Simulation summary

At the hybrid DFT (HSE06) level, the (010) Ga2PSb surface in Cm (4.1 Å film) shows a surface energy of 0.46 J/m2.